monoclinic La2O2(O2) (C2/m, no. 12) by DFT-PBEsol → formation energy -2.85 eV per atom
Ac2GaAlO6 (P4/mmm), (110) surface by DFT (r2SCAN) (remark: may be polar) → surface energy 3.64 J/m²
Ni16Si7PoO32 (P-43m) by B3LYP → magnetic moment 0.00 μB per atom
triclinic Mg8Zr16N24H (P1, no. 1), no spin by DFT (r2SCAN) → formation energy -1.67 eV per atom
TcTe7S4O27Cl (P1) by r²SCAN+rVV10 (remark: the magnetic order is undecided) → magnetic moment 0.10 μB per atom
tetragonal Sc9Os6Te2 (P4mm, no. 99) by DFT (r2SCAN) → density 8.60 g/cm³, energy above competing phases 69 meV/atom, cohesive energy 5.84 eV/atom, states at Fermi level 0.56 per eV per atom
rhombohedral Y3InO5S (R3m, no. 160) by hybrid DFT (HSE06) → calculated band gap 2.63 eV
orthorhombic AcRu2Ge2 (Pnma, no. 62) by DFT (r2SCAN) → magnetic moment 0.00 μB per atom
orthorhombic K2ZrO3 (Pnma, no. 62) by DFT (r2SCAN) → shear modulus 25 GPa, Young's modulus 64 GPa
Ca8Mo7O28(BO3) (P1) by r²SCAN+U → volume 13.1 Å³ per atom
AlTi2N3 (P4/nmm), (001) surface, slab: large by DFT (r2SCAN) → adsorption energy of H by r2SCAN 0.16 eV
monoclinic RbHfAsS (P2_1/m, no. 11) by DFT (r2SCAN) → density 6.00 g/cm³, energy above competing phases 30 meV/atom, cohesive energy 4.56 eV/atom
tetragonal CaB2C2 (I4/mcm, no. 140) by hybrid DFT (HSE06) → volume 10.6 Å³ per atom
Mn13Si2 (P-1) by DFT (r2SCAN) (remark: the magnetic order is undecided) → magnetic moment 0.00 μB per atom
monoclinic Fe2Pd5Pt2 (C2/m, no. 12), (310) slab by DFT (r2SCAN) → work function 4.99 eV
rhombohedral GaVI3 (R3c, no. 161) by r²SCAN+rVV10 → formation energy -0.52 eV per atom
orthorhombic LiIr3Ge2 (Pnma, no. 62), (001) slab by DFT (r2SCAN) → work function 4.10 eV
NiNbF8 (P2/c) by r²SCAN+rVV10 → shear modulus 17 GPa, Young's modulus 41 GPa
Li12Ag12Cu10Se3I32 (P2), (001) surface by DFT (r2SCAN) → adsorption energy of H by r2SCAN 1.02 eV, adsorption energy of CO by r2SCAN -0.94 eV, adsorption energy of H less that of CO by r2SCAN 1.95 eV
orthorhombic ZnAl8As6Se4 (C222, no. 21) by r²SCAN+rVV10 → density 3.96 g/cm³, energy above competing phases 9 meV/atom, cohesive energy 3.94 eV/atom
monoclinic La8AgGa15O36 (P2, no. 3) by r²SCANh → calculated band gap 2.15 eV
Na2Ta5N8 (P2/m), (001) surface by learned potential, on a structure that it relaxed and DFT didn't → adsorption energy of O by a learned potential, on a structure that it relaxed and DFT didn't -0.19 eV
Mo by DFT (r2SCAN) → density 10.19 g/cm³, cohesive energy 5.63 eV/atom, states at Fermi level 0.553 per eV per atom; vs experimental value: density = 10220 kg/m³ (>99% pure), cohesive energy = 158 kcal/mol (sublimation enthalpy)
orthorhombic ZnAl4P2Se4 (C222, no. 21) by DFT (r2SCAN) → bulk modulus 57 GPa
orthorhombic CsK2VSe4 (Pnma, no. 62) by hybrid DFT (HSE06) → calculated band gap 2.12 eV
rhombohedral Na2Sr7O8 (R-3m, no. 166), (01-12) slab by band alignment in G0W0 (on r²SCAN's bands) (remark: from the mean of two faces 0.9 eV apart) → ionisation energy by G0W0 at the most stable face 5.02 eV, electron affinity by G0W0 -0.82 eV
Na4CuSc2In3ZrS12 (P2/m) by DD-r²SCANH with spin-orbit coupling → calculated band gap 1.83 eV
orthorhombic Pt3BiSb2 (Cmcm, no. 63), (190) slab by DFT-PBEsol → work function 4.57 eV
tetragonal CaGdAlO4 (I4mm, no. 107) by DFT (r2SCAN) → formation energy -3.47 eV per atom
monoclinic Ti16Ni47 (C2/m, no. 12), no spin by DFT (r2SCAN) → density 8.07 g/cm³, cohesive energy 5.10 eV/atom, states at Fermi level 0.169 per eV per atom
tetragonal Zr2Se (P4/nmm, no. 129) by DFT (r2SCAN) → formation energy -0.99 eV per atom
triclinic Pb6La2HfSn2Te13 (P-1, no. 2), (1-30) slab by r²SCAN+rVV10 → ionization energy 4.79 eV